Simulation summary

Compound	Symmetry	Case	Method	Calculated E$_{g}$^dir [eV]
tetragonal ordered RbNa$_{0.5}$Li$_{0.5}$Se	P$\bar{4}$m2	using the Rb$_{2}$NaLiS$_{2}$ cell parameters	PBEsol+D3	2.592
La2TiO5	Cmcm	-	PBEsol	3.147
tetragonal VLiBeO$_{4}$	I$\bar{4}$	+1.5% equibiaxial strain in (100)	LDA	3.502
K2SnH6	P-3m1	-	DD-RSH-CAM	3.467